Computed values

We ran r2SCAN on NpC (R-3m) and found that its average net Bader charge per Np atom is 1.73 e and its average net Bader charge per C atom is -1.73 e.
We ran r2SCAN on NiPd2Zn9 intermetallic (P-1) and found that its average net Bader charge per Ni atom is -0.24 e, its average net Bader charge per Pd atom is -0.57 e and its average net Bader charge per Zn atom is 0.15 e.
We ran r2SCAN+rVV10 on DyH2I (R-3m) and found that its average net Bader charge per Dy atom is 1.87 e, its average net Bader charge per H atom is -0.64 e and its average net Bader charge per I atom is -0.59 e.
When ZrCoZn4 intermetallic (Pmma) is calculated with r2SCAN, the average net Bader charge per Zr atom is 1.48 e, the average net Bader charge per Co atom is -0.68 e and the average net Bader charge per Zn atom is -0.20 e.
When Fe2Ni5Rh intermetallic (Pbam) is calculated with r2SCAN, the average net Bader charge per Fe atom is 0.57 e, the average net Bader charge per Ni atom is -0.12 e and the average net Bader charge per Rh atom is -0.55 e.
We ran r2SCAN+rVV10 on RbZrCl5 (rubidium zirconium chloride) (C2/c) and found that its average net Bader charge per Rb atom is 0.89 e, its average net Bader charge per Zr atom is 2.44 e and its average net Bader charge per Cl atom is -0.67 e.
When La2Cu2I (lanthanum copper iodide) (P-6m2) is calculated with r2SCAN+rVV10, the average net Bader charge per La atom is 1.36 e, the average net Bader charge per Cu atom is -0.93 e and the average net Bader charge per I atom is -0.86 e.
We ran r2SCAN on Ba5Ga5As (P-6m2) and found that its average net Bader charge per Ba atom is 1.09 e, its average net Bader charge per Ga atom is -0.70 e and its average net Bader charge per As atom is -1.93 e.
We ran r2SCAN+rVV10 on Cu2Se (copper selenide) (C2/m) and found that its average net Bader charge per Cu atom is 0.28 e and its average net Bader charge per Se atom is -0.55 e.
We ran r2SCAN on CaMg3GeN4 (Cm) and found that its average net Bader charge per Ca atom is 1.49 e, its average net Bader charge per Mg atom is 1.68 e, its average net Bader charge per Ge atom is 1.91 e and its average net Bader charge per N atom is -2.11 e.
We ran r2SCAN on Rh2CuAl8 (C2/m) and found that its average net Bader charge per Rh atom is -4.21 e, its average net Bader charge per Cu atom is -1.61 e and its average net Bader charge per Al atom is 1.30 e.
When ZnNiCoF6 (zinc nickel cobalt fluoride) (P-31c) is calculated with r2SCAN+U, the average net Bader charge per Zn atom is 1.52 e, the average net Bader charge per Ni atom is 1.53 e, the average net Bader charge per Co atom is 1.55 e and the average net Bader charge per F atom is -0.76 e.
When Rh2VTe6 (rhodium vanadium telluride) (C2/m) is calculated with r2SCAN+rVV10, the average net Bader charge per Rh atom is -0.21 e, the average net Bader charge per V atom is 1.14 e and the average net Bader charge per Te atom is -0.12 e.
We ran r2SCAN+rVV10 on C9H20N2O4 (Cmc21) and found that its average net Bader charge per C atom is 0.11 e, its average net Bader charge per H atom is 0.11 e, its average net Bader charge per O atom is -0.74 e and its average net Bader charge per N atom is -0.11 e.
We ran r2SCAN on La6Pt2In intermetallic (C2/m) and found that its average net Bader charge per La atom is 0.93 e, its average net Bader charge per Pt atom is -1.84 e and its average net Bader charge per In atom is -1.89 e.
We ran r2SCAN+U on Sr2Pb2ErCu3O8 (P4/mmm) and found that its average net Bader charge per Sr atom is 1.61 e, its average net Bader charge per Pb atom is 1.17 e, its average net Bader charge per Er atom is 2.20 e, its average net Bader charge per Cu atom is 0.91 e and its average net Bader charge per O atom is -1.31 e.
When Y2AgAu intermetallic (Fm-3m) is calculated with r2SCAN, the average net Bader charge per Y atom is 1.67 e, the average net Bader charge per Ag atom is -1.35 e and the average net Bader charge per Au atom is -1.99 e.
We ran r2SCAN on La8Co4Ag intermetallic (C2/m) and found that its average net Bader charge per La atom is 0.81 e, its average net Bader charge per Co atom is -1.35 e and its average net Bader charge per Ag atom is -1.08 e.
We ran r2SCAN on Pd8InAl2 intermetallic (C2/m) and found that its average net Bader charge per Pd atom is -0.58 e, its average net Bader charge per In atom is 0.79 e and its average net Bader charge per Al atom is 1.93 e.
When Ca6ScS8 (calcium scandium sulfide) (Fm-3m) is calculated with r2SCAN, the average net Bader charge per Ca atom is 1.52 e, the average net Bader charge per Sc atom is 1.88 e and the average net Bader charge per S atom is -1.37 e.
When Cs2Pb2I5Br (Amm2) is calculated with r2SCAN+rVV10, the average net Bader charge per Cs atom is 0.85 e, the average net Bader charge per Pb atom is 1.05 e, the average net Bader charge per I atom is -0.63 e and the average net Bader charge per Br atom is -0.67 e.
We ran r2SCAN on Ta3C (tantalum carbide) (Pmmn) and found that its average net Bader charge per Ta atom is 0.68 e and its average net Bader charge per C atom is -2.04 e.
When Ca2Ir3ZnGa4 (P-4m2) is calculated with r2SCAN, the average net Bader charge per Ca atom is 1.43 e, the average net Bader charge per Ir atom is -1.43 e, the average net Bader charge per Zn atom is 0.13 e and the average net Bader charge per Ga atom is 0.32 e.
When Cs2P3Se6 (P21/c) is calculated with r2SCAN+rVV10, the average net Bader charge per Cs atom is 0.81 e, the average net Bader charge per P atom is 0.36 e and the average net Bader charge per Se atom is -0.45 e.
When BaCo2(PO4)2 (P-3) is calculated with r2SCAN+U, the average net Bader charge per Ba atom is 1.72 e, the average net Bader charge per Co atom is 1.44 e, the average net Bader charge per P atom is 3.88 e and the average net Bader charge per O atom is -1.55 e.
We ran r2SCAN+U+rVV10 on K3MnBr5 (potassium manganese bromide) (I4/mcm) and found that its average net Bader charge per K atom is 0.86 e, its average net Bader charge per Mn atom is 1.29 e and its average net Bader charge per Br atom is -0.77 e.
When TiNbSi2Sb2 (P4mm) is calculated with r2SCAN, the average net Bader charge per Ti atom is 1.27 e, the average net Bader charge per Nb atom is 0.94 e, the average net Bader charge per Si atom is -0.52 e and the average net Bader charge per Sb atom is -0.59 e.
When La3CoIn intermetallic (R-3c) is calculated with r2SCAN, the average net Bader charge per La atom is 1.03 e, the average net Bader charge per Co atom is -1.24 e and the average net Bader charge per In atom is -1.86 e.
When Rb3Ce2AcSe6 (rubidium cerium actinium selenide) (C2/m) is calculated with r2SCAN+rVV10, the average net Bader charge per Rb atom is 0.79 e, the average net Bader charge per Ce atom is 1.83 e, the average net Bader charge per Ac atom is 2.00 e and the average net Bader charge per Se atom is -1.34 e.
We ran r2SCAN on L12 NaPb3 and found that its average net Bader charge per Na atom is 0.80 e and its average net Bader charge per Pb atom is -0.27 e.
When BaB2TeO6 (R-3) is calculated with r2SCAN, the average net Bader charge per Ba atom is 1.69 e, the average net Bader charge per B atom is 2.40 e, the average net Bader charge per Te atom is 2.50 e and the average net Bader charge per O atom is -1.50 e.
We ran r2SCAN on Ti5In2Al (I4/mmm) and found that its average net Bader charge per Ti atom is 0.57 e, its average net Bader charge per In atom is -0.84 e and its average net Bader charge per Al atom is -1.19 e.